DFT results

PET-MAD-S 1.6 (machine-learned potential) predicts that cubic LaHg<sub>2</sub>Al (space group #225) has a mean atomic volume of 24.0 Å^3/atom.

PBEsol predicts that Ni3Al (space group Cmmm) (remark: doubtful) has a b of 6.375 Å.

PET-OMAD-S (machine-learned potential) gives orthorhombic Cs<sub>3</sub>NbO<sub>4</sub> (space group #44) (+0.75% biaxial strain in the (001) plane) a mean atomic volume of 25.8 Å^3/atom.

r2SCAN predicts that trigonal RhNiAl (space group #156) (remark: doubtful) has a mean atomic volume of 13.1 Å^3/atom.

r2SCAN+rVV10 gives NaInS2 (space group I-42d) an electron effective mass m* of 0.29 m0.

HSE06 predicts that double perovskite Ca<sub>2</sub>CoTeO<sub>6</sub> (spins ferromagnetic) has a magnetic moment of 0.30 μB/atom.

r2SCAN-L gives LaNi3PtAl6 (space group Amm2) (remark: doubtful: it includes the strain energy of another functional's geometry) a formation enthalpy of -0.71 eV per atom.

r2SCAN predicts that BeZn6Se7 (space group R3m) has a mean atomic volume of 22.0 Å^3/atom.

BEEF-vdW predicts that Al3Se2 (space group R-3m) has a mean atomic volume of 20.5 Å^3/atom.

PBEsol predicts that tetragonal TaNi<sub>4</sub>Al<sub>3</sub> (space group #123) has an electronic density of states near the Fermi level (within about 0.2 eV) of 0.641 states/eV per atom, a VRH shear modulus G of 71.49 GPa, an E<sub>VRH</sub> of 190.3 GPa, an elastic stiffness constant C<sub>11</sub> of 228.9 GPa, an elastic stiffness constant C<sub>12</sub> of 168.1 GPa and an elastic stiffness constant C<sub>13</sub> of 165.2 GPa.

PET-OMat-S (machine-learned potential) predicts that rhombohedral Sn<sub>4</sub>Si<sub>3</sub> (space group #160) (+1% biaxial strain in the (0001) plane) has a mean atomic volume of 29.5 Å^3/atom.

LDA predicts that orthorhombic Na<sub>2</sub>FeC<sub>5</sub>N<sub>6</sub>H<sub>4</sub>O<sub>3</sub> (space group #58) (-1% biaxial strain in the (001) plane) has an electron effective mass m* of 8.85 m0.

rSCAN predicts that tetragonal BiO<sub>2</sub> (space group #141) (remark: doubtful: it includes the strain energy of another functional's geometry) has a relative energy (rutile phase = 0) of 29.77 meV per atom.

PET-MAD-S 1.6 (machine-learned potential) gives monoclinic KCdFBrCl (space group #8) a formation enthalpy of -2.01 eV per atom.

PBEsol gives monoclinic Hf<sub>4</sub>TeSe<sub>3</sub> (space group #9) (Cc order with 38% unlike pairs) a formation enthalpy of -1.10 eV per atom.

PBEsol gives tetragonal Hf<sub>9</sub>Co<sub>11</sub> (space group #87) an electronic density of states near the Fermi level (within about 0.4 eV) of 0.759 states/eV per atom.

MACE-MPA-0 (machine-learned potential) gives monoclinic NbZnCd<sub>2</sub>In<sub>3</sub> (space group #12) an incompressibility of 72 GPa.

PBEsol gives monoclinic FeCo<sub>4</sub>Ni<sub>8</sub> (space group #12) (at 8 GPa) a spin polarization near the Fermi level of -59.21 % and a largest local magnetic moment (spin contribution) of 2.586 Bohr magnetons.

EAM (force field) predicts that monoclinic Fe<sub>4</sub>Pt<sub>3</sub>Ni (space group #12) (remark: without LO-TO splitting) has a maximum zone-center phonon frequency (no LO-TO splitting) of 252 cm⁻¹.

B1WC predicts that tetragonal CdHgSe<sub>2</sub> (space group #122) has a calculated direct gap E<sub>g</sub>,dir of 0.599 eV.

PBEsol gives InN (space group P42/mnm) (-0.5% biaxial strain in the (001) plane) a strain energy per atom of 0.540 meV per atom and a mean in-plane stress σ<sub>∥</sub> (positive = tensile) of -0.801 GPa.

MACE-MPA-0 (machine-learned potential) gives rhombohedral CaMgO<sub>4</sub> (space group #148) (P-1 order with 50% unlike pairs) an incompressibility of 106 GPa.

r2SCAN gives orthorhombic SrYAgSe<sub>3</sub> (space group #63) (+1% biaxial strain in the (100) plane) a mean atomic volume of 26.2 Å^3/atom.

r2SCAN predicts that monoclinic B<sub>2</sub>NAs (space group #8) has a mass density of 4.490 g/cm^3, a mean nearest-neighbour distance of 1.680 Å, a lattice parameter along the a axis of 12.83 Å, a b of 2.696 Å, a lattice parameter c of 7.955 Å and a lattice parameter β (conventional cell) of 117.0 degrees.

r2SCAN predicts that orthorhombic Ba<sub>4</sub>NiBiO<sub>8</sub> (space group #65) (+1.5% uniaxial strain along [001]) has a d<sub>max</sub> from O to its first coordination shell of 2.149 Å and an average lateral strain of -0.362 %.

LDA predicts that CuNi2Se4 (space group C2/m) (on the lattice of CuFe2Se4) has an electronic density of states near the Fermi level (within about 0.2 eV) of 0.657 states/eV per atom.

PET-MAD-S 1.6 (machine-learned potential) gives tetragonal IrCuMgGa (space group #119) an incompressibility of 142 GPa.

PBEsol predicts that ZrIrAl (space group P-62m) (remark: without LO-TO splitting) has a maximum zone-center phonon frequency (no LO-TO splitting) of 352 cm⁻¹.

SevenNet-l3i5+D3(BJ) (machine-learned potential) gives ZnAl2GeO6 (space group R3) a formation enthalpy of -2.35 eV per atom.

r2SCAN+D3(BJ) gives triclinic C<sub>4</sub>H<sub>12</sub>F<sub>4</sub>O<sub>2</sub>Se<sub>2</sub>Sn<sub>2</sub> (space group #2) (+2.4% uniaxial strain along [100]) a calculated direct gap E<sub>g</sub>,dir of 4.275 eV.

PBEsol gives orthorhombic RbAg<sub>3</sub>I<sub>6</sub> (space group #65) an electronic density of states near the Fermi level (within about 0.2 eV) of 0.396 states/eV per atom.

MACE-MPA-0 (machine-learned potential) predicts that orthorhombic Ti<sub>2</sub>CoAl<sub>3</sub> (space group #65) has a formation enthalpy of -0.38 eV per atom.